## ordered ZnSnS$_{0.5}$SeTe$_{0.5}$ (Pmm2, orthorhombic)
LDA results
remark: doubtful: it includes the strain energy of another functional's geometry
formation energy from the elements: -0.31 eV per atom

## BeCdSn$_2$SbAs$_3$ (Cm, monoclinic)
HSE06 results
formation energy from the elements: -0.17 eV per atom